We ran r2SCAN+rVV10 on Na2Ga2Te3S (C2, No. 5) and found that its Ga quadrupolar coupling constant C_Q (absolute value) is 14.3 MHz, its highest pure quadrupole resonance frequency of gallium is 7.27 MHz, its principal component of the electric field gradient at the sulfur site is -10.4 ×10²¹ V/m², its asymmetry parameter η of the S EFG tensor is 0.88, its S quadrupolar coupling constant C_Q (absolute value) is 17.5 MHz and its highest pure quadrupole resonance frequency of sulfur is 9.82 MHz.
When LiMnGeO4 (Imma, No. 74) is calculated with r2SCAN+U, the Mn quadrupolar coupling constant C_Q (absolute value) is 26.2 MHz, the highest pure quadrupole resonance frequency of manganese is 7.04 MHz, the principal component of the electric field gradient at the germanium site is 4.87 ×10²¹ V/m², the asymmetry parameter η of the Ge EFG tensor is 0.83, the Ge quadrupolar coupling constant C_Q (absolute value) is 23.1 MHz and the highest pure quadrupole resonance frequency of germanium is 3.62 MHz.